Calculated properties

At the r²SCAN level, Co₂Ge₃Mo (Pmc2₁, No. 26) shows a mean atomic volume of 14.2 Å^3/atom.
According to r²SCAN, CaLa₂Zn₉ (R3̄m, No. 166) has a mean atomic volume of 19.2 Å^3/atom.
According to r²SCAN, AlGd₂ (Pnma, No. 62) has a mean atomic volume of 27.1 Å^3/atom.
At the r²SCAN level, CmSbS (P4/nmm, No. 129) shows a mean atomic volume of 24.7 Å^3/atom.